First-principles data

orthorhombic Sc$_{3}$Cu$_{2}$Ga$_{9}$ in #71, neutral point defect V$_{Cu}$, vs. pure elements, 42 atoms/cell
functional: r2SCAN+rVV10
remark: doubtful: it includes the strain energy of another functional's geometry
energy of formation: 0.53 eV

tetragonal SrZn$_{2}$AlSi in #107, neutral point defect V$_{Sr}$, vs. pure elements, 25 atoms/cell
functional: MACE-MPA-0 (machine-learned potential)
energy of formation: 2.85 eV

monoclinic K$_{2}$HgCl$_{4}$ in #12, (010) surface plane, t$_{film}$ = 10.4 Å
functional: WC
remark: doubtful: it includes the strain energy of another functional's geometry
surface energy γ: 0.16 J/m^2

cubic ordered Mg$_{0.5}$Zn$_{0.5}$Ni$_{2}$ in #216
functional: PBEsol
density of states within about 0.4 eV of the Fermi energy: 0.946 states/eV per atom

Sc2CuSi3 in Fmmm, Zn substituting for Cu, 1 in 6
functional: r²SCAN
density of states within about 0.4 eV of the Fermi energy: 0.309 states/eV per atom

monoclinic Hf$_{8}$C$_{3}$N$_{4}$ in #12, point defect Ge$_{C}$ (site 1 of 2), 1-in-6 replacement
functional: HSE06
substitutional energy: 4.39 eV

orthorhombic CaO$_{4}$Cl$_{2}$ in #68, atomically thin sheet, 1 monolayer
functional: r2SCAN+D3(BJ)
cleaving energy: 0.32 J/m^2

orthorhombic YAuOSe in #67
functional: PBEsol0
theoretical largest eigenvalue gap in the neighborhood of the Fermi level: 1.780 eV
theoretical energy gap between occupied and unoccupied states: 1.780 eV

monoclinic TaW$_{3}$Si$_{8}$ in #12, (001) surface plane, t$_{film}$ = 11.9 Å
functional: r²SCAN
density of states within about 0.2 eV of the Fermi energy: 0.376 states/eV per atom

Pt2Ni3CuAl6 in Cm, Au substituting for Pt (next to 8 Al, 1 Cu, 4 Ni and 1 Pt), 1 in 6
functional: OFR2
density of states within about 0.4 eV of the Fermi energy: 0.299 states/eV per atom

tetragonal K$_{2}$CdSnS$_{4}$ in #121, (001) surface plane, t$_{film}$ = 16.8 Å
functional: r2SCAN+D3(BJ)
ionisation energy: 6.14 eV

α-V$_{2}$O$_{5}$
functional: r2SCAN+rVV10
theoretical largest eigenvalue gap in the neighborhood of the Fermi level: 2.051 eV
theoretical energy gap between occupied and unoccupied states: 2.051 eV
expt.: optical gap = 2.2 eV (orthorhombic, single crystal, optical absorption edge)

tetragonal HfAuAg in #123, (110) surface plane, t$_{film}$ = 9.9 Å
functional: PBEsol
electron work function: 4.54 eV

rhombohedral PdRhSe$_{3}$ in #148, point defect Nb$_{Rh}$, 1-in-6 replacement
functional: PBEsol
density of states within about 0.4 eV of the Fermi energy: 0.561 states/eV per atom

UMoN4 in P4/mmm
functional: SevenNet-0 (machine-learned potential)
atomic volume: 11.2 Å³/atom

La4GeSb in P21/m, (001) surface, 8.6 Å film
functional: HSEsol
density of states within about 0.2 eV of the Fermi energy: 1.047 states/eV per atom

21R-SiC, point defect Mn$_{Si}$ (site 1 of 7), Mn doping level: 3.57%
functional: PBEsol+DMFT
largest local d moment surviving at long times in the paramagnet: 2.971 Bohr magnetons
largest equal-time local magnetic moment of any d shell: 3.276 Bohr magnetons

hexagonal Sc$_{2}$HfB$_{6}$ in #191
functional: MACE-MPA-0 (machine-learned potential)
remark: without LO-TO splitting
ω$_{max}$(Γ): 744 cm⁻¹

FeIrGa in P-62m, neutral O interstitial, 27-atom cell, from the pure elements
functional: SCAN+rVV10
remark: doubtful: it includes the strain energy of another functional's geometry
energy of formation: -0.49 eV

tetragonal FeIn$_{2}$S$_{4}$ in #121, (101) surface plane, t$_{film}$ = 4.9 Å
functional: PBEsol
electron work function: 5.07 eV

AgSbO3 in C2/m, Bi substituting for Sb, 1 in 6
functional: LMBJ
theoretical largest eigenvalue gap in the neighborhood of the Fermi level: 1.296 eV
theoretical energy gap between occupied and unoccupied states: 1.296 eV
expt.: undoped AgSbO3 (phase not stated): band gap = 2.3 eV

double perovskite Y$_{2}$CoMnO$_{6}$, (010) surface plane, t$_{film}$ = 5.6 Å
functional: r²SCAN
mean nearest-neighbor separation: 1.928 Å
slab thickness between the outermost nuclei: 4.524 Å
separation of the closest pair of atoms: 1.813 Å

hexagonal UPt$_{2}$Sn in #194, (11-20) surface plane, t$_{film}$ = 10.3 Å
functional: MACE-MPA-0 (machine-learned potential)
surface energy γ: 1.11 J/m^2

tetragonal Ir$_{2}$CoNi in #119, (100) surface plane, t$_{film}$ = 3.6 Å
functional: HSE06
remark: doubtful: the run may have ended in a false, metastable or unconverged electronic or spin state
density of states within about 0.2 eV of the Fermi energy: 0.373 states/eV per atom
spin polarization P close to the Fermi level: 6.98 %

orthorhombic Cd$_{3}$S$_{2}$Te in #44, (010) surface plane, t$_{film}$ = 6.4 Å
functional: PBEsol
surface energy γ: 0.44 J/m^2

α-Cu3V2O8 in P-1, Cl substituting for O (site 2 of 4), 1 in 16
functional: PBEsol
mean dopant-site bond length (CN = 3): 2.338 Å
ΔV/V (per-atom volumes): 30.04 %

orthorhombic CrIr in #65, (100) surface plane, t$_{film}$ = 8.6 Å
functional: r²SCAN
remark: doubtful
net magnetic moment μ: 0.61 μB per atom

orthorhombic Y$_{4}$BSe$_{3}$ in #65
functional: HSEsol
elastic Debye temperature θ$_{D}$: 379.2 K

orthorhombic MoCoP in #62, (100) surface plane, t$_{film}$ = 5.7 Å
functional: r²SCAN
surface energy γ: 3.01 J/m^2

tetragonal MgTl$_{2}$SiTe$_{4}$ in #121, (100) surface plane, t$_{film}$ = 4.2 Å
functional: HSE06
surface energy γ: 0.17 J/m^2

SiSn in I213, (001) surface, 10.7 Å film, hydrogen-capped
functional: r²SCAN
electron work function: 4.28 eV

AuInBi in P63mc, (11-20) surface, 4.5 Å film
functional: HSE06
theoretical band gap E$_{g}$: 0.00 eV